Simulation summary

Within r2SCAN, a MgSc₄Zr(110) slab (space group #123) (11.3 Å film) is found to have a mean distance to the nearest neighbour of 3.115 Å, a distance between the film's outermost nuclei of 9.066 Å and a shortest distance between two atoms of 3.002 Å.

Within HSE06, an InGa₂P₂Sb(010) slab (space group #8) (4.1 Å film) is found to have a mean distance to the nearest neighbour of 2.390 Å, a distance between the film's outermost nuclei of 3.219 Å and a shortest distance between two atoms of 2.291 Å.